| Formula | Symmetry | System | Method | Remark | Result |
|---|---|---|---|---|---|
| wurtzite AlN | P6_3mc, #186 | H at an interstitial site paired with H at an interstitial site, charge -1, spin 1/2, about C3v symmetry, nucleus: N with 4 Al at 1.84 to 1.92 Å, 2.14 Å from the atom with the most spin, mean of 3 alike | DD-PBE0 on HSE06 geometries | this charge is never the stable one | a_iso(¹⁴N) 19.3 MHz; axial part b of the ¹⁴N hyperfine interaction (A∥ = a_iso + 2b) 4.67 MHz; C_Q(¹⁴N) -0.53 MHz; atomic spin population (Voronoi partitioning) 0.085 electrons |
| β-Si3N4 | P63/m | Mg on Si's site next to a vacancy of N, charge 0, spin 1/2, on the N site with 3 Si at a mean 1.73 Å, about Cs symmetry, nucleus: N with 3 Si at 1.69 to 1.75 Å, 1.69 Å from the atom with the most spin | PBEsol on HSE06 geometries | this charge is never the stable one | a_iso(¹⁴N) 16.2 MHz; axial part b of the ¹⁴N hyperfine interaction (A∥ = a_iso + 2b) 3.17 MHz; C_Q(¹⁴N) -1.87 MHz; atomic spin population (Voronoi partitioning) 0.066 electrons |
| wurtzite GaN | P6_3mc, #186 | Fe substitutional on Ga paired with a Ga-site vacancy, charge -2, spin 3, about C1 symmetry, nucleus: N with 3 Ga at 1.92 to 1.93 Å, 3.88 Å from the atom with the most spin | r2SCAN on HSE06 geometries | in a test radical the isotropic part was over 25% off the all-electron value | a_iso(¹⁴N) 9.97 MHz; axial part b of the ¹⁴N hyperfine interaction (A∥ = a_iso + 2b) 6.08 MHz |
| Si2N2O | Cmc2_1, #36 | C substitutional on N paired with a N-site vacancy, charge +3, spin 1/2, about C1 symmetry, nucleus: N with 3 Si at 1.64 to 1.76 Å, 2.88 Å from the atom with the most spin | HSE06 | - | a_iso(¹⁴N) 6.24 MHz; axial part b of the ¹⁴N hyperfine interaction (A∥ = a_iso + 2b) 1.87 MHz; C_Q(¹⁴N) -2.12 MHz; asymmetry parameter of the electric-field-gradient (EFG) tensor 0.10; atomic spin population (Voronoi partitioning) 0.032 electrons; site-projected net spin of s character (PAW sphere) 0.002 electrons |